MgZn4SSe4 in I-4m2, +1% uniaxial strain along [001]
functional: HSE
computed band gap: 2.66 eV

BaCdBiF in P4/nmm
functional: PET-MAD-S 1.6 (machine-learned potential)
remark: without LO-TO splitting
highest phonon wavenumber at q = 0 (without LO–TO splitting): 213 cm-1

Ag₃Ni₂Zr in P6/mmm, #191
functional: GGA-PBEsol
density of states within about 0.2 eV of the Fermi energy: 0.658 states/eV per atom
G_Hill: 52.76 GPa
Hill-averaged Young's modulus: 141.1 GPa
elastic stiffness constant C11: 231.8 GPa
elastic stiffness constant C12: 127.0 GPa
elastic stiffness constant C13: 89.01 GPa

CdPb₄Se₅ in I4/m, #87
functional: r²SCAN
volume: 28.2 Å^3/atom

K2CN2 in C2/m
functional: GGA-PBEsol
minimum optical phonon frequency ω_min at the Γ point (imaginary modes negative): 87.42 cm-1
average electronic part of the relative permittivity: 2.780
long-wavelength refractive index n∞ averaged over polarisation directions: 1.667

K2NaRhH6 in P-3m1
functional: PBEsol+DMFT
computed band gap: 3.38 eV

RuSrBa₂O₆ in I4/m, #87
functional: r²SCAN
remark: not the ground state
density of states within about 0.2 eV of the Fermi energy: 0.473 states/eV per atom
spin polarisation in the vicinity of the Fermi level: 100 %
maximum site-projected spin moment: 1.204 μB

tungsten(VI) oxide in Pbcn, #60, at 9 GPa
functional: HSE
computed minimum vertical band gap: 2.951 eV
lab value: WO3 (P21/c) at ambient pressure: smallest direct gap = 3.5 eV (direct optical gap, photoelectrochemical)

PbHgS₂ in P4̄m2, #115, at 1.5 GPa
functional: PBE0+SOC
remark: without LO-TO splitting
highest phonon wavenumber at q = 0 (without LO–TO splitting): 269 cm-1

IrLuSi₃ in I4mm, #107
functional: r²SCAN
density of states within about 0.2 eV of the Fermi energy: 0.237 states/eV per atom

cubic calcium metasilicate perovskite in Pm3̄m, #221, +4.5% biaxial strain in the (110) plane, other dimensions held
functional: optPBE-vdW
strain energy: 57.08 meV/atom
mean biaxial stress (tension positive): 19.84 GPa

Nb₂Hf₂C₃N in Pmmm, #47
functional: BEEF-vdW
density of states within about 0.2 eV of the Fermi energy: 0.244 states/eV per atom